crystal, case, functional, remark, result
hexagonal GeO2(0001) slab, film thickness 9.6 Å, r2SCAN+rVV10, doubtful: it includes the strain energy of another functional's geometry, γ_surf 0.70 J/m^2
Zr, "(11-20) film, thickness ≈ 8 Å", WC, -, vacuum work function 2.49 eV